Calculated properties

rev-vdW-DF2 predicts that adsorbed SiH$_2$I$_2$ on the Si-terminated (110) surface of Mo$_3$Si at a preadsorbed Si coverage of 8.9 atoms nm⁻² (A = 1.35 nm²) has a d_I–Si of the adsorbed species of 2.46 Å and a d_Si–H of the adsorbed species of 1.49 Å.